First-principles data

At the mBJ level, calcium difluoride (Fm-3m) (+0.5% uniaxial strain along [111]) shows a theoretical Eg (direct) of 10.22 eV. As measured, unstrained CaF2 (fluorite, Fm-3m) has a smallest direct gap of 11.7 eV (single crystal, Γ15-Γ1 interband transition, above exciton peak, reflection spectra).